- chalcopyrite zinc tin diarsenide: PBE net magnetic moment μ 0.00 μ_B/atom